{"formula": "Bi5SbTe9", "sg": "Cm, no. 8", "case": "atomically thin sheet, 2 layers", "xc": "r²SCAN+D3(BJ)", "average nearest-neighbor distance [Å]": 3.070, "thickness between the outermost atoms [Å]": 18.02, "avg. interlayer spacing [Å]": 10.49}
{"formula": "MoPt2-type VNi2", "case": "(0 1 0) surface plane, 3.6 Å film", "xc": "DFT-PBE", "average nearest-neighbor distance [Å]": 2.424, "film thickness measured between the outermost atomic centers [Å]": 1.788, "minimum nearest-neighbour distance [Å]": 2.424}
{"formula": "Pd4Se", "sg": "P-421c", "case": "(001) surface, 5.6 Å film", "xc": "DFT (r2SCAN)", "average nearest-neighbor distance [Å]": 2.403, "film thickness measured between the outermost atomic centers [Å]": 5.268, "minimum nearest-neighbour distance [Å]": 2.378}
{"formula": "beta-Ge3N4", "case": "(0001) surface plane, 6.2 Å film", "xc": "DFT-PBE", "average nearest-neighbor distance [Å]": 1.798, "film thickness measured between the outermost atomic centers [Å]": 5.292, "minimum nearest-neighbour distance [Å]": 1.745}